formula	space group	functional	ΔH_f [eV/atom]
Zn5O4	P1	r²SCAN	-1.41
beta-V₃S	-	r²SCAN	-0.63
Lu4FeCo3C4	P-4m2	GGA-PBEsol	-0.35
Fr5 In1 Te4	P-42m	r2SCAN+rVV10	-1.03